DFT results

1. (10$\bar{1}$0)-oriented Hf$_3$Rh$_4$ surface (R$\bar{3}$, rhombohedral): r2SCAN work function 4.0 eV
2. K2Cd2O3 (P21/c): HSE06 theoretical band gap 1.9 eV